DFT results

DFT-r2SCAN predicts that LiCo2F6 in P4_2nm, #102 has a net spin moment of 0.1 μB per atom.
DFT-PBE predicts that YScAlInN4 in Cm (+1.2% uniaxial strain along [001]) has a calculated Eg (direct) of 1.593 eV.
CHGNet 0.3.0 (machine-learned potential) predicts that ordered Hf0.75Ti0.25N in Pm-3m, #221 has an atomic volume of 11 Å^3/atom.
PBE+D3+SOC predicts that cubic LaOF in F-43m, #216 has a calculated Eg (direct) of 4.918 eV.